First-principles data

r²SCAN+rVV10 run on SnGeSeTe (Pm), two-dimensional (2D) nanosheet, layer count 3 finished: cleaving energy = 0.46 J/m^2
r2SCAN run on aluminum antimonide (Cmc2_1), Te-on-Sb substitution, 25% Te doping, +0.5% biaxial strain in the (11-20) plane finished: computed maximum bandgap in the neighbourhood of the Fermi energy = 0.631 eV, computed gap between the highest occupied and lowest unoccupied levels = 0.000 eV; vs lab value: undoped AlSb (F-43m): band gap 1.63 eV (300 K)
PBEsol run on CdZnS2, (11-20) film, about 8 Å thick (on the ordered crystal's own axes), with Te for the outermost S finished: computed lowest direct bandgap = 2.160 eV
PBE run on marcasite iron ditelluride(010) slab (Pnnm), 15.6 Å slab (remark: doubtful) finished: surface energy = 0.85 J/m^2
MACE-MPA-0 (machine-learned potential) run on SnSi2Ge3 (P3m1) finished: C44 = 27.07 GPa
PBEsol run on CaMgSi (Pnma), (010) surface, 4.4 Å film finished: work function φ = 2.79 eV
LDA run on D023 zirconium trialuminide, Ta-on-Zr substitution, x_Ta = 25% finished: density of states within about 0.4 eV of the Fermi energy = 0.280 states/eV per atom
PBEsol run on silicon carbide(10-10) slab (P6_3/mmc), 4.9 Å slab finished: surface energy = 2.89 J/m^2; vs lab value: SiC (hexagonal, P63mc): mean surface energy 3 J/m²
optB88-vdW run on NbRu2Al (Fm-3m), neutral Nb-on-Ru antisite, 32-atom cell finished: density of states within about 0.4 eV of the Fermi energy = 0.358 states/eV per atom
PBE+D3 run on cubic RbBH4 (F-43m), (001) surface, 13.9 Å film finished: electron affinity = 0.92 eV
PBEsol run on InGaAl2N4 (P-42m), Si-on-Al substitution, substituted fraction x = 1/8 finished: energy of substitution = 1.55 eV
r2SCAN run on Cd3BeS2Se2 (Cmm2), neutral interstitial Be, 32-atom supercell, referenced to the pure elements finished: formation energy = 2.06 eV